Compound & Case & Method & Remark & Result \\
\hline
α-cristobalite SiO$_{2}$(101) with single silanols (one OH per surface Si) at 4.9 per nm² & reaction O-Si(nPr)Cl2* + H → O-Si(nPr)Cl* + HCl (ligand's removal by a hydrogen atom; following O-H* + Si(nPr)Cl3 → O-Si(nPr)Cl2* + HCl; the grafted Si is bonded to one O of the surface), 1.63 nm² cell & HSE06-D3(BJ)//r2SCAN+rVV10 & not checked against measurements & energy barrier measured from the adsorbed state 0.75 eV; E$_{TS}$ relative to separated reactants 0.74 eV; activation energy of the reverse reaction starting from the adsorbed products 0.64 eV; effective energy barrier including the desorption step (largest climb from any state to any later state) 0.75 eV \\
gas-phase dissociative ionization e⁻ + TaMe4 → TaMe3⁺ + CH3 + 2 e⁻ & - & r2SCAN-D4//ωB97X-D3(BJ) & not checked against measurements; a structure keeps a stray imaginary mode & thermochemical threshold at 0 K 8.95 eV \\